Simulation summary

1. cubic GaIrRuV (#216), (110) face, film thickness 6.4 Å: DFT-r2SCAN electronic density of states near the Fermi level (within about 0.2 eV) 0.501 states/eV per atom, highest spin magnetic moment among all atomic sites 0.000 μB
2. K2HfTaO6 (Fm-3m), rubidium-on-potassium substitution, 1 in 8: DFT-HSE06 electronic density of states near the Fermi level (within about 0.4 eV) 0.402 states/eV per atom
3. ZnSe (Pmmn), (100) surface, 8.0 Å film: DFT-PBEsol calculated E_g^dir 1.910 eV [expt.: ZnSe (F-43m): band gap 2.7 eV (p-type)]
4. MgTaRh2 (I4/mmm), (100) surface, 8.4 Å film: vdW-DF3-opt2 electronic density of states near the Fermi level (within about 0.2 eV) 0.833 states/eV per atom
5. Nb2VMo (Fm-3m), (110) surface, 11.2 Å film: GAM (remark: doubtful: it includes the strain energy of another functional's geometry) surface energy 2.8 J/m^2
6. scheelite-type PrAsO4, (001) face, film thickness 11.5 Å: DFT-PBEsol WF 4.6 eV
7. tetragonal RhMn4Ta5 (#123), (110) face, film thickness 8.5 Å: DFT-r2SCAN (remark: doubtful: the cells may be in different spin or electronic states, so their differences needn't come from the stated change) surface energy 2.9 J/m^2
8. monoclinic ZnCaAs (#12), (010) face, film thickness 10.5 Å: PBEsol+U electron affinity 3.1 eV
9. Sc3InN4 (I4/mmm), (100) surface, 4.5 Å film: DFT-r2SCAN electron affinity 2.4 eV
10. tetragonal Cd2BeSeTe2 (#119), (100) face, film thickness 4.2 Å: DFT-HSE06 valence band maximum below the vacuum level 5.6 eV
11. ScMnSi, (100) film, about 8 Å thick (on the ordered crystal's own axes), with Fe for the outermost Mn: SOGGA WF 3.8 eV
12. tetragonal Fe3Mn (#139), (100) face, film thickness 3.4 Å: DFT-PBEsol degree of spin polarisation around E_F -39.43 %
13. In3Ga3Al2As8 (R3m): DFT-r2SCAN a-axis length 4.124 Å, lattice parameter c 81.13 Å
14. trigonal Sn2SrGe2 (#164), (11-20) face, film thickness 9.6 Å: DFT-HSE06 WF 3.8 eV
15. monoclinic RbSb (#14), S_Sb center (8-fold site), site fraction 1/16: DFT (LDA) (remark: doubtful) calculated largest gap near E_F 0.320 eV [expt.: undoped RbSb (P212121): band gap 0.88 eV]
16. B11 TiAg (P4/nmm), Sn substituting for Ti, 1 in 16: PET-MAD-S 1.6 (machine-learned potential) substitution energy E_sub 0.0 eV
17. Ba2Sn2S5O (I4/mmm): AM05 volume 24 A^3/atom
18. orthorhombic CuMg3CaSe5 (#44): DFT-PBEsol (remark: doubtful: the cell and its end members may not have kept one structure) mixing energy relative to Mg4CuSe5 and Ca4CuSe5 in the Immm structure 14.16 meV per atom
19. infinite-layer CuCaO2, Sn_Cu center, with 25% tin: DFT-r2SCAN electronic density of states near the Fermi level (within about 0.4 eV) 0.212 states/eV per atom
20. orthorhombic Mn2CuGe2 (#51), Cu_i[0] center, 30-atom simulation cell: DFT-PBEsol electronic density of states near the Fermi level (within about 0.4 eV) 0.599 states/eV per atom, degree of spin polarisation around E_F -10.74 %, net spin magnetization integrated over the cell 20.2 μB, highest spin magnetic moment among all atomic sites 1.956 μB
21. triclinic MnKCl3 (#2), V_Cl[0] center (site 3 of 3), 30-atom simulation cell: HISS calculated largest gap near E_F 3.579 eV, calculated highest occupied to lowest unoccupied eigenvalue gap 1.329 eV, net spin magnetization integrated over the cell 1 μB, highest spin magnetic moment among all atomic sites 4.494 μB
22. monoclinic Ir6MnTi5 (#10), Hf_Ti center (next to 8 Ir and 4 Ti), site fraction 1/10: r²SCAN+rVV10 (remark: not the ground state; doubtful: it includes the strain energy of another functional's geometry) substitution energy E_sub 0.1 eV
23. trigonal Zn3CdMg2S6 (#157): MACE-MPA-0 (machine-learned potential) transverse acoustic velocity v_T in polycrystalline form 2.637 km s⁻¹, elastic Debye temperature θ_D 313.3 K
24. Hf9Ti3Ga4N2 (I4mm): PET-OMAD-S (machine-learned potential) volume 17 A^3/atom